transition-state theory on r2SCAN+rVV10 (no better than guessing on published processes) gives the initial uptake of MoCl5 after the inhibitor pyridine (100 Pa; a full layer wherever it stays) on clean Mo(110) vs. amorphous SiO2 with 4.1 OH/nm² (partial pressure of the precursor: 10 Pa) (remark: this method missed its lab check on sticking probabilities; first steps on ideal surfaces, not a film's selectivity; one patch of a glass that a learned potential made; the limits are for a further step that takes 1 s or no time; the slab has a lower form; this approach missed its lab check on selectivity; uptake on Mo(110) may be too high; uptake on SiO2 may be too low) a lower bound on log10(r_uptake on Mo(110) / r_uptake on SiO2) at 550 °C of -2.5 and an upper limit of log10 of the uptake rate on Mo(110) over that on SiO2 at 550 °C of 2.2.